DFT results

* xenotime-type ErAsO4: r²SCAN hole mass (in the ab plane) 2.5 m_e, hole mass (along c) 6.1 m_e